{"compound": "double perovskite Ca2ZnWO6", "method": "DFT-r2SCAN", "ΔE_f [eV/atom]": -2.7}
{"compound": "LiMg2Sn2", "space_group": "I4/mmm, tetragonal", "method": "DFT-r2SCAN", "ΔE_f [eV/atom]": -0.2}
{"compound": "CsNa2", "space_group": "Imma, orthorhombic", "method": "DFT-r2SCAN", "ΔE_f [eV/atom]": 0.0}
{"compound": "LiBa2AgAs2", "space_group": "P-6m2, hexagonal", "method": "r²SCAN+rVV10", "ΔE_f [eV/atom]": -1.1}
{"compound": "BaGaO(BO3)", "space_group": "P-6, hexagonal", "method": "DFT-r2SCAN", "ΔE_f [eV/atom]": -2.6}
{"compound": "HgTaS2", "space_group": "P63/mmc, hexagonal", "method": "r²SCAN+rVV10", "ΔE_f [eV/atom]": -0.9}
{"compound": "NaTi2CO2", "space_group": "P-3m1, trigonal", "method": "DFT-r2SCAN", "ΔE_f [eV/atom]": -2.2}
{"compound": "RaZrS3", "space_group": "Pm-3m", "method": "r²SCAN+rVV10", "ΔE_f [eV/atom]": -2.1}
{"compound": "LaAgSn", "space_group": "P63mc", "method": "DFT-r2SCAN", "ΔE_f [eV/atom]": -0.7}
{"compound": "YSc3Ge2C", "space_group": "I4mm, tetragonal", "method": "DFT-r2SCAN", "ΔE_f [eV/atom]": -0.9}
{"compound": "chalcopyrite AgFeSe2", "method": "r²SCAN+rVV10", "ΔE_f [eV/atom]": -0.3}
{"compound": "Pb3Zn4S4", "space_group": "P3m1, trigonal", "method": "DFT-PBEsol", "ΔE_f [eV/atom]": -0.5}